Q: What does r2SCAN give for a (101)-oriented surface of Ca2In [Pnma, orthorhombic]?
A: The surface energy σ is 0.72 J m⁻².

Q: What does r2SCAN+rVV10 give for a (11-1)-oriented surface of La2GaN3 [C2/c, monoclinic]?
A: The surface energy σ is 1.43 J m⁻².

Task: estimate the r2SCAN+rVV10 result for a (010)-oriented surface of KCu2NbSe4 [Ama2, orthorhombic].
Answer: surface energy σ 0.22 J m⁻²

Task: estimate the r2SCAN result for the (1-21) surface of TiZn16Ge15As8P24 [P1] (remark: may be polar).
Answer: surface energy σ 0.95 J m⁻²

Q: What does r2SCAN give for the (211) surface of Ti [P4132]?
A: The surface energy σ is 1.96 J m⁻².
Experimentally, Ti (phase not stated) has a mean surface energy of 1.69 J/m² (solid-vapor, at the melting point).

Q: What does r2SCAN give for a (411)-oriented surface of Ta5GaSn2 [I4/mcm, tetragonal]?
A: The surface energy σ is 2.00 J m⁻².

Task: estimate the r2SCAN result for a (110)-oriented surface of GeO [P212121, orthorhombic].
Answer: surface energy σ 0.30 J m⁻²

Q: What does r2SCAN give for a (001)-oriented surface of FeIn17Mo3O36 [P1, triclinic]?
A: The surface energy σ is 0.74 J m⁻².